* HfZrSn2As2 [P4mm]: vdW-DF-cx formation energy per atom -0.6 eV/atom
* VAu4 [C2/m]: HSE formation energy per atom -0.2 eV/atom
* NiAsS4 [C2/m]: LDA formation energy per atom -0.3 eV/atom
* ZnTiF6 [C2/m]: PET-MAD-S 1.6 (machine-learned potential) formation energy per atom -3.3 eV/atom
* YTi2N3 [P-3m1]: r²SCAN+D3(BJ)-ATM formation energy per atom -1.9 eV/atom
* MgZrPdAl [F-43m]: HSE (remark: doubtful: it includes the strain energy of another functional's geometry) formation energy per atom -0.6 eV/atom
* Cd3HgZn2Te6 [P3m1]: vdW-DF-C09 formation energy per atom -0.2 eV/atom
* B2NP [Pmn21]: r²SCAN formation energy per atom -0.4 eV/atom
* CaCu4P2 [R-3m]: r²SCAN+D3(BJ)-ATM formation energy per atom -0.5 eV/atom
* Ta2W4Ti [R-3m]: optB86b-vdW (remark: doubtful: it includes the strain energy of another functional's geometry) formation energy per atom 0.0 eV/atom
* Bi4Te3O4 [Amm2]: GGA-PBEsol formation energy per atom -0.8 eV/atom
* Mg4ZnS5 [I-4m2]: GGA-PBEsol formation energy per atom -1.3 eV/atom
* YScTi [I4mm]: HSE (remark: doubtful: it includes the strain energy of another functional's geometry) formation energy per atom 0.2 eV/atom
* NbTa2W3 [Cmm2]: r²SCAN formation energy per atom 0.0 eV/atom
* Hf2PdPt5 [I4/mmm]: PET-OMAD-S (machine-learned potential) formation energy per atom -1.1 eV/atom
* Na2Sb2STe2Se [P1]: r²SCAN+SOC formation energy per atom -0.6 eV/atom
* Al2Sn4O11 [P-1]: SevenNet-0+D3(BJ) (machine-learned potential) formation energy per atom -2.1 eV/atom
* CsInRuH6 [P312]: RPA@r²SCAN formation energy per atom -0.1 eV/atom
* Pb4S3Se [R3m]: r²SCAN formation energy per atom -0.6 eV/atom
* LaMnSi [P4/nmm]: rSCAN (remark: doubtful: it includes the strain energy of another functional's geometry) formation energy per atom -0.5 eV/atom
* Sc3Rh2Ag [P4/mmm]: HSE (remark: doubtful: it includes the strain energy of another functional's geometry) formation energy per atom -0.9 eV/atom
* CuAuMg6Zn4 [Imm2]: SevenNet-0 (machine-learned potential) formation energy per atom -0.2 eV/atom
* CaPbHf2O6 [Imm2]: MS2 (remark: doubtful: it includes the strain energy of another functional's geometry) formation energy per atom -3.1 eV/atom
* Ti4AlSiC2 [P-6m2]: LDA (remark: doubtful: it includes the strain energy of another functional's geometry) formation energy per atom -0.8 eV/atom